DFT results

Calculations on cubic Rh3 Ti1 (space group Pm-3m) ([110], [001] shear strain component = +1.8%) with r²SCAN yield a mean distance to the nearest neighbour of 2.688 Å, a shortest distance from Rh to its first shell of neighbours of 2.688 Å and a longest distance from Rh to its first shell of neighbours of 2.722 Å.
With GGA-PBEsol, we obtain for cubic iron(III) fluoride (space group Pm-3m) (↑↓↑↓ spin order) a mean distance to the nearest neighbour of 1.925 Å.
Calculations on tetragonal Hf2 In1 V1 (space group P4/mmm) ((001) biaxial strain, ε∥ = +1%, ε⊥ = 0) with r²SCAN yield a mean distance to the nearest neighbour of 2.911 Å, a shortest distance from Hf to its first shell of neighbours of 2.854 Å and a longest distance from Hf to its first shell of neighbours of 3.422 Å.
With r²SCAN, we obtain for cubic Au1 Ni1 (space group Pm-3m) (at the lattice parameters of PdAu) a mean distance to the nearest neighbour of 2.768 Å and a mean distance from the Ni site to its 8 nearest neighbours of 2.768 Å.
Calculations on triclinic Ag2 Ba1 O8 Sr1 (space group P1) (at the lattice parameters of BaSrCu2O8) with r²SCAN yield a mean distance to the nearest neighbour of 1.823 Å and a mean distance from the Ag site to its 4 nearest neighbours of 1.993 Å.
With r²SCAN, we obtain for orthorhombic antiperovskite Sr3SiO ([100], [010] shear strain component = +0.75%) a mean distance to the nearest neighbour of 2.686 Å, a shortest distance from Si to its first shell of neighbours of 3.186 Å and a longest distance from Si to its first shell of neighbours of 3.560 Å.
With r²SCAN, we obtain for monoclinic P2 Pd8 Sb1 (space group C2/m) ((100) biaxial strain, ε∥ = +1.5%, ε⊥ = 0) a mean distance to the nearest neighbour of 2.431 Å, a shortest distance from Pd to its first shell of neighbours of 2.375 Å and a longest distance from Pd to its first shell of neighbours of 2.512 Å.
Calculations on monoclinic Hf1 V5 (space group P2/m) (at the lattice parameters of TiV5) with GGA-PBEsol yield a mean distance to the nearest neighbour of 2.475 Å and a mean distance from the Hf site to its 14 nearest neighbours of 2.819 Å.
Calculations on VFe2C (space group Pna21) (-2.25% uniaxial strain along [100], other dimensions held) with GGA-PBEsol yield a mean distance to the nearest neighbour of 1.959 Å, a shortest distance from C to its first shell of neighbours of 1.907 Å and a longest distance from C to its first shell of neighbours of 2.392 Å.
With GGA-PBEsol, we obtain for FeRhCu (space group P4/nmm) (on the lattice of FeRhPd) a mean distance to the nearest neighbour of 2.625 Å and a mean distance from the Cu site to its 12 nearest neighbours of 2.640 Å.
Calculations on orthorhombic Ag1 Ga1 S1 Te1 (space group I212121) (at the lattice parameters of AgInTeS) with r²SCAN yield a mean distance to the nearest neighbour of 2.559 Å and a mean distance from the Ga site to its 4 nearest neighbours of 2.538 Å.
Calculations on monoclinic C3 La2 Mo2 (space group C2/m) (at the lattice parameters of Y2Mo2C3) with r²SCAN yield a mean distance to the nearest neighbour of 2.195 Å and a mean distance from the La site to its 5 nearest neighbours of 2.593 Å.
Calculations on orthorhombic Al1 Ir6 Li5 (space group Immm) (at the lattice parameters of Mg5Ir6Al) with r²SCAN yield a mean distance to the nearest neighbour of 2.571 Å and a mean distance from the Li site to its first shell of neighbours of 2.788 Å.
Calculations on hexagonal N1 Zr3 (space group P6322) (at the lattice parameters of Ti3N) with r²SCAN yield a mean distance to the nearest neighbour of 2.100 Å and a mean distance from the Zr site to its 2 nearest neighbours of 2.100 Å.
Calculations on PtAuSb2 (space group P-3m1) (on the lattice of PtAuBi2) with r²SCAN yield a mean distance to the nearest neighbour of 2.821 Å and a mean distance from the Sb site to its 6 nearest neighbours of 2.958 Å.
Calculations on tetragonal Li1 Lu1 O2 (space group I41/amd) ((110) biaxial strain, ε∥ = +1.5%, ε⊥ = 0) with HSE yield a mean distance to the nearest neighbour of 2.217 Å, a shortest distance from Lu to its first shell of neighbours of 2.217 Å and a longest distance from Lu to its first shell of neighbours of 2.277 Å.
With r²SCAN, we obtain for Ru2CoNiSi4 (space group Cmmm) (+1.5% biaxial strain in the (010) plane, other dimensions held) a mean distance to the nearest neighbour of 2.478 Å, a shortest distance from Ni to its first shell of neighbours of 2.489 Å and a longest distance from Ni to its first shell of neighbours of 2.496 Å.
With r²SCAN, we obtain for rhombohedral La2 Mg1 O6 Ta1 (space group R-3) ((11-20) biaxial strain, ε∥ = -3%, ε⊥ = 0) a mean distance to the nearest neighbour of 2.077 Å, a shortest distance from La to its first shell of neighbours of 2.390 Å and a longest distance from La to its first shell of neighbours of 2.406 Å.
Calculations on TaRu4Au (space group F-43m) (on the lattice of TaFe4Au) with GGA-PBEsol yield a mean distance to the nearest neighbour of 2.499 Å and a mean distance from the Ru site to its 6 nearest neighbours of 2.367 Å.
With rVV10, we obtain for triclinic As1 I1 Se1 (space group P-1) (at the lattice parameters of AsSI) a mean distance to the nearest neighbour of 2.707 Å and a mean distance from the Se site to its 2 nearest neighbours of 2.586 Å.
With r2SCAN+D3(BJ), we obtain for trigonal Hf2 S7 Se3 Zr3 (space group P3m1) (at the lattice parameters of Zr3Pt2S7Se3) a mean distance to the nearest neighbour of 2.569 Å and a mean distance from the Hf site to its 6 nearest neighbours of 2.558 Å.
With r²SCAN, we obtain for rhombohedral Ag5 Ni1 Sn2 (space group R3m) (at the lattice parameters of Cu5NiSn2) a mean distance to the nearest neighbour of 2.555 Å and a mean distance from the Ag site to its first shell of neighbours of 2.736 Å.
Calculations on trigonal Bi2 Ga2 S5 (space group P-3m1) (at the lattice parameters of Ga2Bi2Se5) with r2SCAN+rVV10 yield a mean distance to the nearest neighbour of 2.715 Å and a mean distance from the S site to its first shell of neighbours of 2.788 Å.
Calculations on tetragonal gallium bismuthide (space group I4/m) (at the lattice parameters of InBi) with r²SCAN yield a mean distance to the nearest neighbour of 3.022 Å and a mean distance from the Ga site to its 9 nearest neighbours of 3.084 Å.